DFT results

| Crystal | Symmetry | Case | measured | Theory | Result |
|---|---|---|---|---|---|
| InSi2Bi | I-42d | - | - | r²SCAN+rVV10, with faces that a learned potential relaxed and DFT didn't | energy of formation of a 5 nm nanocrystal based on surface slabs optimised with an ML potential instead of DFT 0.473 eV/atom |
| rhombohedral TiV7 | R-3m | - | - | r2SCAN | net spin moment 0.00 μ_B/atom |
| Sb2N5F11 | C2/c | - | - | G0W0@r²SCAN (with r²SCAN's spin-orbit coupling added) | smallest direct bandgap in single-shot GW (G₀W₀) with spin–orbit effects 8.66 eV; computed energy difference between the lowest direct and fundamental quasiparticle gaps (G₀W₀ including spin–orbit coupling) 0.03 eV |
| Sb2Se | P-3m1 | - | - | r²SCAN+rVV10 | mean atomic volume 29.0 Å3/atom |
| ScInO3 | R-3 | - | - | HSE06 with spin-orbit coupling where it matters, over all directions | average electron effective mass 0.46 mₑ |
| orthorhombic ZnTa2O6 (zinc tantalate) | Pbcn | - | band gap 4.36 eV | HSE06 | computed Eg (direct) 4.78 eV; computed band gap including spin-orbit coupling 4.67 eV; mass per unit volume 8.50 g/cc; energy above the convex hull of competing phases -5 meV atom⁻¹ |
| orthorhombic Ca2Au3As | Cmce | neutral vacancy on the Ca sublattice (V_Ca) | - | r2SCAN | change in net magnetic moment per vacancy 0.00 μB |
| tetragonal YRu2Ge2 | I4/mmm | (001) slab | - | r2SCAN | workfunction 2.61 eV |
| hexagonal RbMgCl3 (rubidium magnesium chloride) | P6_3/mmc | - | - | r²SCAN+rVV10 | mean atomic volume 25.2 Å3/atom |
| tetragonal Sc15C19 | P4/mnc | - | - | r2SCAN | B0 141 GPa |
| Nb5Mo3 | P4/mmm | - | - | r2SCAN | ΔEf -0.11 eV/atom |
| half-Heusler TaRhSn | - | - | - | r2SCAN | elastic shear modulus 76 GPa; Young's modulus E 201 GPa |